r²SCAN predicts that Tc2KRbCl6 (No. 225) has a ρ_calc of 3.01 g cm⁻³ and a cohesion energy of 3.37 eV/atom. GGA-PBE predicts that Sm2Ni3Zn (R-3m) has a ΔH_f of -0.32 eV/atom.